Crystal	System	Method	Remark	C44 [GPa]	C55 [GPa]	C66 [GPa]
polar orthorhombic (Pca21) HfO2 with Y on 6.25% of the cation sites, Sc on 6.25% of the cation sites and compensating vacancies on 3.12% of the O sites	stress-free, one quasi-random Hf28Y2Sc2O62 cell, single domain, axis 1 the long one and 3 along the polarization as counted from fluorite	r2SCAN+rVV10	not checked against measurements	83	79	112